With PET-OMat-S (machine-learned potential), we obtain for ThTlTe2Br (P2_1/m) a formation energy from the elements of -1.1 eV atom⁻¹. Calculations on Mg2ZnS2Se (Cmc2_1) with PBEsol yield a formation energy from the elements of -1.1 eV atom⁻¹. Calculations on CaZrGe2O7 (C2) with PBEsol yield a formation energy from the elements of -2.5 eV atom⁻¹. Calculations on Hf3TiSe8 (R-3m) with vdW-DF3-opt1 (remark: doubtful: it includes the strain energy of another functional's geometry) yield a formation energy from the elements of -1.3 eV atom⁻¹. Calculations on Cd4TeS2Se (Cm) with HSE06 yield a formation energy from the elements of -0.7 eV atom⁻¹. With r²SCAN+rVV10, we obtain for Au2Ag3 (Immm) (remark: doubtful: it includes the strain energy of another functional's geometry) a formation energy from the elements of -0.1 eV atom⁻¹. With r²SCAN+rVV10+SOC, we obtain for Mo2S2SeTe (R3m) a formation energy from the elements of -0.8 eV atom⁻¹. Calculations on PtBi2Se (R-3m) with TM (remark: doubtful: it includes the strain energy of another functional's geometry) yield a formation energy from the elements of -0.2 eV atom⁻¹.